{"compound": "β-gallium oxide", "space_group": "C2/m", "system": "(Li_Ga–Fe_Ga) defect complex, charge +1, spin 3, on the Ga site with 4 O at a mean 1.84 Å and the Ga site with 6 O at a mean 2.00 Å, about C1 symmetry, nucleus: Li with 4 O at 1.85 to 1.96 Å, part of the defect, 3.32 Å from the atom with the most spin", "method": "PBEsol on HSE06 geometries", "remark": "not a gapped ground state in this method", "isotropic hyperfine constant a(⁷Li) [MHz]": -0.06, "anisotropic ⁷Li hyperfine constant b (A∥ = a + 2b) [MHz]": 0.50, "nuclear quadrupole coupling constant of lithium-7 [MHz]": 0.14, "∫(ρ↑ − ρ↓) dV over the atom's Voronoi cell [electrons]": 0.003}
{"compound": "surface reaction SiH2Cl2_ad → SiH2Cl_ad + Cl_ad on Si-terminated Mo3Si(110) in the presence of 14.8 coadsorbed F per nm²", "system": "cell cross-section 1.35 nm^2", "method": "RPBE//rev-vdW-DF2", "remark": "the layer has a lower arrangement that the search missed; the surface itself rearranges; counts from the reactant's rearranged layer; the top may be too high, as its layer is in a higher form than the reactant's; may include a further rebuilding of the surface", "apparent activation energy relative to the gas-phase reactant [eV]": 3.58}
{"compound": "ordered Ga0.875Al0.125As", "space_group": "F-43m", "system": "point defect Pb_Al, atomically ordered alloy", "method": "DD-RSH-CAM", "remark": "spin-orbit coupling matters here, and is left out; this method missed its lab check", "E(0/+1) - E_VBM [eV]": 1.50, "E_CBM - E(0/+1) [eV]": 0.21}
{"compound": "Ge–Ge bond rupture on H₂O attack in aqueous medium (germanium represented by the cluster Ge(OH)F2–GeH3)", "system": "3 additional explicit water molecules, pure water, associative mechanism", "method": "PBE0-D3(BJ)/SMD//B3LYP-D4", "remark": "this method missed its lab check", "Gibbs energy change ΔG for forming the prereaction complex from the separated reactants at 25 °C [kJ/mol]": 18.5, "first transition-state free energy with respect to infinitely separated reactants (germanium–oxygen bond formation and hydrogen transfer, 25 °C) [kJ/mol]": 52.2, "Gibbs free energy at 25 °C of adduct intermediate Int1 referenced to the infinitely separated reactants [kJ/mol]": 28.7, "ΔG(TS2, Ge–Ge cleavage) vs. separated reactants at 25 °C [kJ/mol]": 170.0, "Gibbs free energy change at 25 °C from the separated reactants to the second intermediate, with the bond broken and a new group bonded to the central atom [kJ/mol]": 164.6, "Gibbs free energy of the product complex relative to the separated reactants at 25 °C [kJ/mol]": 35.5}
{"compound": "splitting of Ru(CO)4* into Ru(CO)3* and CO* on the (0001) face of ruthenium with preadsorbed hydrogen at 9.8 × 10¹⁴ cm⁻²", "system": "cell cross-section 1.02 nm^2", "method": "harmonic transition-state theory on RPBE//rev-vdW-DF2", "remark": "may be too fast, as any rise to the separated fragments isn't counted", "log10 of the reactive sticking coefficient at 300 °C, neglecting site blocking by the layer": 0.0}
{"compound": "m-zirconia", "system": "interstitial Co (Co_i) diffusion, path: the lowest for long-range travel within one plane, charge +3", "method": "GGA-PBEsol", "remark": "a change of spin could lower the barrier; not checked against measurements", "activation barrier for hopping [eV]": 3.07}
{"compound": "4H-silicon carbide", "system": "point defect Ru_Si, 4H polytype, charge -1, spin 1/2, on the hexagonal site of Si, about Cs symmetry, nucleus: Si with 4 C at 1.85 to 1.90 Å, 3.09 Å from the atom with the most spin, mean of 2 alike", "method": "PBEsol on HSE06 geometries", "∫(ρ↑ − ρ↓) dV over the atom's Voronoi cell [electrons]": 0.038}
{"compound": "GeSe (amorphous)", "system": "reaction Ge-Ge + NH3 → Ge-NH2 + H-Ge of one molecule with one Ge-Ge bond, representative 2.6 Å Ge–Ge bond, attacked Ge with 3 Se + 1 Ge neighbours, leaving Ge with 2 Se + 1 Ge at 94° and 103° to the bond", "method": "r²SCAN+rVV10", "remark": "a learned potential made the glass; other bonds change too", "ZPE correction to the energy of the reactant complex (relative to the isolated molecule and pristine glass) [eV]": 0.12}